| Crystal | Symmetry | System | Functional | Result |
|---|---|---|---|---|
| Mg₁₄MnGa | #187 | neutral Ga-on-Mg antisite defect (next to 1 Ga, 10 Mg and 1 Mn), 48-atom host supercell | r2SCAN | density of states within about 0.4 eV of the Fermi level 0.392 states/eV per atom; spin polarisation near the Fermi level -16.84 %; largest spin moment on one atom 4.367 μB |
| Zr₄NiGa | #97 | - | PBEsol | density of states within about 0.4 eV of the Fermi level 1.112 states/eV per atom |
| MgPt₆Pd | #225 | - | vdW-DF3-opt1 | density of states within about 0.4 eV of the Fermi level 1.002 states/eV per atom |
| ScZr4N | P-1 | - | r2SCAN+SOC | density of states within about 0.4 eV of the Fermi level 0.888 states/eV per atom |